When an O atom (bonded to 3 In; 3.05 Å from the defect) at interstitial H (charge -1; as H on metal; nearest metals In at 1.8 Å, In at 2.3 Å, In at 2.4 Å, In at 3.6 Å and In at 3.7 Å) in non-crystalline In-Zn oxide of metal composition In:Zn = 5:1 is calculated with r²SCAN (remark: not checked against measurements; a learned potential made the glass; usually not the lowest form at this charge; includes a lasting rearrangement of the glass; without the cell's charged background, about 0.2 eV higher per unit of positive charge; with the core hole its sign may differ), the initial-state O 1s binding-energy shift (relative to its element's mean in the defect-free film) is -0.06 eV and the initial-state O 1s binding-energy shift (relative to the same atom without the defect) is 0.28 eV.

We ran HSE on Sn(Hf)–Ta(Hf) in monoclinic hafnium dioxide (lowest-energy configuration for each charge state) (remark: its two charges lie on unlike sites or axes; not checked against measurements) and found that its transition level above valence band (+1/-1) is 4.29 eV, its pressure coefficient of the transition level's height above the valence band (+1/-1) is 42 meV/GPa and its pressure coefficient of the transition level's depth below the conduction band (+1/-1) is -41 meV/GPa.

When the 12 O atoms (those within 4 Å of the defect) at an O vacancy holding one H (charge -1; as H on metal; the missing O was bonded to 3 In and 1 Ga; nearest metals In at 2.1 Å, In at 2.2 Å, Ga at 2.5 Å, In at 2.7 Å and In at 3.6 Å) in amorphous In-Ga oxide (In:Ga = 3:1) is calculated with r²SCAN (remark: not checked against measurements; a learned potential made the glass; it may ionize in a larger cell; metals trap two of the electrons, and in HSE06 such forms are almost never as stable as charge +1; without the cell's charged background, about 0.2 eV higher per unit of positive charge), the mean initial-state O 1s binding-energy shift (relative to the same atoms without the defect) is 0.02 eV.

When near-interface O vacancy in Al₂SiO₅/GaN(0001) (1.1 Å into the amorphous Al2SiO5 from interface 2, the N face, (000-1), of GaN against Al2SiO5, total charge 0, reaction: among the atoms of the O vacancy + H2, a step that breaks Al-Si and H-H and forms Al-H, Al-H, Al-H, O-Si and Si-H) is calculated with r²SCAN (remark: one path at one site in one model; not checked against measurements), the reaction energy (final less initial state) is -0.20 eV.

We ran r²SCAN on a Ga atom (with a share of the trapped electrons; neighbours O at 1.85, 1.90 and 1.93 Å; nearest metal Ga at 2.47 Å; 3.62 Å from the defect) at interstitial H (charge -1; as a hydroxyl; nearest metals Ga at 2.4 Å, Ga at 2.4 Å, Ga at 2.6 Å, Ga at 2.6 Å and Ga at 2.6 Å) in Ga₂O₃ (amorphous) (remark: not checked against measurements; a learned potential made the glass; metals trap two of the electrons; includes a lasting rearrangement of the glass; without the cell's charged background, about 0.2 eV higher per unit of positive charge; with the core hole its sign may differ) and found that its initial-state Ga 1s binding-energy shift (relative to its element's mean in the defect-free film) is -0.37 eV and its initial-state Ga 1s binding-energy shift (relative to the same atom without the defect) is 0.14 eV.

When a free-standing rutile (P42/mnm) GeO₂(110) slab with 4 cation layers (2×1 slab, coverage of 2 HCl per 36 Å² on each face) is calculated with r²SCAN+rVV10 (remark: not checked against measurements), the surface stress along the cell's 5.75 Å edge (positive if tensile) is -3.19 N/m, the surface stress perpendicular to the cell's 5.75 Å edge (positive if tensile) is 0.29 N/m and the magnitude of the shear surface stress along the cell's 5.75 Å edge is 0.00 N/m.

We ran r²SCAN+rVV10 on atomic N adsorbed on hydroxylated MgO(111), with 13.1 bridging OH per nm² (coverage 1.09 per nm², reacted: NH (with H from the surface, on O)) (remark: not checked against measurements; other products may be lower) and found that its reactive adsorption energy from the gas (negative if exothermic) is -2.10 eV.

We ran r²SCAN+rVV10 on the etch step CF4(g) → CF3 (on 1 O and 1 Sr) + F (on 4 Sr and 1 Ti), with the surface's Ti-O, Sr-O and Sr-O parted (CF4 breaking its C-F bond) on bare tetragonal SrTiO3(001), SrO-ended (1.21 nm² cell) and found that its Bader charge of the reacting Sr atom at the transition state is 1.63 e, its Bader charge of the reacting O atom at the transition state is -1.24 e, its Bader charge of the reacting C atom at the transition state is 2.14 e and its Bader charge of the reacting F atom at the transition state is -0.64 e.

We ran GGA-PBEsol on F at the coincidence heterointerface of Cu(111) on Si-terminated 3C-SiC(111) (interfacial solute density of one atom per 0.72 nm², 13:9 surface cells in coincidence at 13.9°, SiC side strained by -1.4% and -1.4%) (remark: not checked against measurements; an idealized interface, with no sites tried inside the SiC) and found that its segregation energy from a substitutional site in bulk Cu (negative if bound) (most stable site) is -2.19 eV.

When the reaction Cu(hfac)(cod)* → Cu(hfac)* + cod* on Al-terminated θ-CuAl2(001) precovered with 21.9 Cu per nm² (1.83 nm² cell, cod: 1,5-cyclooctadiene, hfac: hexafluoroacetylacetonate) is calculated with r²SCAN+rVV10//rev-vdW-DF2 (remark: the same calculation in rev-vdW-DF2 missed its lab check on clean surfaces' barriers; the barrier may be far too high, as the path may not begin at the reactant's lowest pose; counts from the reactant's rearranged layer; the top may be too high, as its layer is in a higher form than the reactant's; the layer is metastable; only an estimate, as no saddle converged; it binds differently on the clean surface), the energy of the transition state less that on the clean surface, both relative to the gas is -0.11 eV.

We ran r²SCAN on an In atom (neighbours O at 2.05, 2.07, 2.08 and 2.13 Å; nearest metal In at 3.19 Å; 2.28 Å from the defect) at an O vacancy (charge +2; the missing O was bonded to 4 In; nearest metals In at 2.3 Å, In at 2.5 Å, In at 2.5 Å, In at 3.1 Å and In at 3.6 Å) in amorphous In-Ga-Zn oxide (In:Ga:Zn = 10:1:1) (remark: not checked against measurements; a learned potential made the glass; without the cell's charged background, about 0.2 eV higher per unit of positive charge; with the core hole its sign may differ) and found that its initial-state In 1s binding-energy shift (relative to its element's mean in the defect-free film) is 0.76 eV and its initial-state In 1s binding-energy shift (relative to the same atom without the defect) is 0.76 eV.

We ran harmonic transition-state theory on optB88-vdW//rev-vdW-DF2 on H₂* → 2 H* on Al/Ir-terminated IrAl(110) at 4.9 I nm⁻² precoverage (1.02 nm² of surface per periodic cell) (remark: the same calculation in rev-vdW-DF2 missed its lab check on clean surfaces' barriers) and found that its log10 of the backward rate constant in s⁻¹ (300 °C, per site at unit coverages) is -2.1 and its log10 of the reaction probability per collision from the gas (300 °C, if the layer doesn't block it) is -11.4.

When the gas-phase dissociative ionization e⁻ + RhCp(N2) → Rh(N2) + Cp⁺ + 2 e⁻ is calculated with CCSD(T)//ωB97X-D3(BJ) (remark: not checked against measurements; some of this molecule's thresholds have a large triples correction; a ground state's spin is unsure), the thermochemical threshold energy at 0 K is 11.74 eV.

When a knocked-on molybdenum atom in molybdenum(IV) sulfide (2H phase, S coordination 6, 150 atoms, 0 K, r2SCAN+rVV10 a and c, Miller-Bravais recoil direction [1 -0.71 -0.29 -0.73], 24° from the nearest bond, impact parameter 1.0 Å relative to the S atom 2.2 Å ahead, one trajectory, recoil energy 20.6 eV) is calculated with r²SCAN molecular dynamics, the distance of the struck atom from its site (at 6.56 fs) is 0.41 Å, the distance of the struck atom from its site (at 10.36 fs) is 0.63 Å, the distance of the struck atom from its site (at 14.65 fs) is 0.85 Å, the distance of the struck atom from its site (at 21.36 fs) is 1.12 Å, the distance of the struck atom from its site (at 30.19 fs) is 1.40 Å and the distance of the struck atom from its site (at 45.55 fs) is 1.86 Å.

When the H_i–S_Ru defect pair in ruthenium metal (space group P6₃/mmc) (96-site supercell, pair distance 2.17 Å, no shared host neighbors, H coordinated to 3 Ru) is calculated with r²SCAN, the change in the relaxation volume on pairing is 1.3 Å³, the largest displacement of a host atom is 0.09 Å, the Bader charge of H is -0.20 e, the shortest H-Ru distance is 1.77 Å, the Bader charge of S is -0.50 e and the shortest S-Ru distance is 2.30 Å.

When gaseous ZrMeCl (name: chloro(methyl)zirconium) is calculated with G0W0@ωB97X-D3(BJ)//ωB97X-D3(BJ) (remark: not checked against measurements; a ground state's spin is unsure), the binding energy of occupied level 1 (counted from the highest, with levels of like energy grouped) is 7.0 eV, the binding energy of occupied level 2 (counted from the highest, with levels of like energy grouped) is 7.2 eV, the binding energy of occupied level 3 (counted from the highest, with levels of like energy grouped) is 9.8 eV, the binding energy of occupied level 4 (counted from the highest, with levels of like energy grouped) is 11.6 eV, the binding energy of occupied level 5 (counted from the highest, with levels of like energy grouped) is 12.3 eV and the binding energy of occupied level 6 (counted from the highest, with levels of like energy grouped) is 13.9 eV.